When the transition state of the gas-phase abstraction Cu(dmap)2 + H → Cu(CH3N(CH3)CH2C(CH3)O)(dmap) + H2 (singlet path; dmap: 1-dimethylamino-2-propoxide) is calculated with ωB97X-D3(BJ) (remark: spin-contaminated), the length of the C-H bond being cleaved is 1.16 Å, the C–H Mayer BO (bond being broken) is 0.78, the H–H distance of the bond being formed is 1.38 Å and the forming-bond H-H bond order (Mayer) is 0.12.

When the reactant complex of the gas-phase abstraction Al(CH3CH(CH3)O)(CH3)2 + Br → Al(CH3C(CH3)O)(CH3)2 + HBr (doublet) is calculated with ωB97X-D3(BJ), the C–H separation for the bond that undergoes scission in the reaction is 1.11 Å, the Mayer bond order (MBO) of the C–H bond cleaved during the reaction is 0.92, the Br–H distance (bond formed in the reaction) is 3.22 Å and the Mayer bond order of the new Br–H bond made by the reaction is 0.00.

When the gas-phase oxidative addition Ru(CH2CHCHCH2)(CO)2 + CH4 → RuH(CH2CHCHCH2)(CH3)(CO)2 is calculated with ωB97X-D3(BJ) (remark: a species has a lower, rearranged form; the path may end in a higher isomer of the product), the r_C–H (broken bond, product geometry) is 3.74 Å, the C–H Mayer bond order in the product (broken bond) is 0.02, the length of the newly formed Ru–C bond in the product is 2.21 Å, the MBO of the newly formed Ru–C bond in the product is 0.83, the length of the newly formed Ru–H bond in the product is 1.62 Å and the MBO of the newly formed Ru–H bond in the product is 0.73.

We ran ωB97X-D3(BJ) on the gas-phase abstraction TS connecting the reactants Ga(C2H5)3 + CH3 to the products Ga(CH3CH)(C2H5)2 + CH4 (on the S = 1/2 spin surface) and found that its length of the C-H bond being cleaved is 1.28 Å, its C–H Mayer BO (bond being broken) is 0.56, its bond-forming C···H distance is 1.44 Å and its Mayer bond order (MBO) of the C–H bond being formed is 0.47.